crystal; space group; case; theory; thermopower at 600 K for a doping level of 1e+21 cm⁻³ [uV/K]
Y3Pd2Si3; No. 63; holes; HSE06 + spin-orbit coupling; 7